First-principles data

compound; space group; system; theory; remark; A_iso(¹⁷⁷Hf) [MHz]; ¹⁷⁷Hf dipolar HFC A_dip (A∥ = A_iso + 2A_dip) [MHz]
HfZrO4; Pc; Y on Zr's site next to interstitial H, polar orthorhombic phase, Hf and Zr in alternate (001) planes, charge +1, spin 1/2, about C1 symmetry, nucleus: Hf with 7 O at 2.05 to 2.22 Å, 2.15 Å from the atom with the most spin; r2SCAN on HSE06 geometries; "a lower, rearranged state exists; the isotropic part lacks core polarization"; -20.5; 0.59
monoclinic HfO2; P21/c; Ti on Hf's site next to interstitial O, charge +1, spin 1/2, about C1 symmetry, nucleus: Hf with 8 O at 2.08 to 2.35 Å, 2.17 Å from the atom with the most spin; DD-PBE0 on HSE06 geometries; the isotropic part lacks core polarization; -15.7; -0.40